Computed values

We ran r²SCAN+rVV10 on a w-Al0.67Sc0.33N(0001) capacitor (Pt(111) electrodes, shorted, V = 0) (8 cation planes thick, ordered alloy with zigzag chains of the rarer cation, fcc Pt strained to fit the film, abrupt single-domain model, polarized from bottom to top, with one added N atom in the top electrode, one per 55 Å², neutral cell) (remark: not checked against measurements) and found that its uncorrected formation energy of the extra N referenced to N2 at 0 K is 0.69 eV, its Bader electron transfer from the defect to the bottom electrode atoms is 0.08, its electrons transferred from defect to top-electrode atoms (Bader) is -0.68, its Bader charge of the added N is -0.68 e and its depth of the added N past the electrode's first metal plane is 1.52 Å.